Calculated properties

With DFT-r2SCAN, we obtain for Cs₂NpF₆ (cesium neptunium fluoride) [#164] a magnetic moment of 0.00 μB/atom.
Calculations on Sr₂YF₈ (strontium yttrium fluoride) [#2] with DFT-r2SCAN yield a hole mass (along [01−1]) of 3.9 m_e.
With DFT-r2SCAN, we obtain for Cu₆Zn₈Si (copper zinc silicide) [#148] a resistivity times mean free path along worst axis of 16.5 ×10⁻¹⁶ Ω m².
Calculations on ZrTiAu₄ intermetallic [#123] with DFT-r2SCAN yield a magnetic moment of 0.06 μB/atom.
With r2SCAN+U, we obtain for Ni₂PtUO₈ (nickel platinum uranium oxide) [#65] a volume of 11.3 Å³/atom.
With r2SCAN+rVV10, we obtain for FeRuS2 [P-4m2] a wavelength (dip in reflectance) of 440 nm and a reflectance (dip in reflectance) of 41 %.
With r2SCAN+rVV10, we obtain for PuRbGeSe₄ [#2] a sizes of spin moments (with spin-orbit coupling, Pu) of 4.68 μB and a net spin moment (with spin-orbit coupling) of 4.85 μB per formula unit.
With r2SCAN+rVV10, we obtain for C₁₀H₁₂I₈N₂Te [#15] a hole mass (along b) of 0.69 m_e, a hole mass (along [101]) of 0.91 m_e and a hole mass (at 13° from [10−1]) of 21 m_e.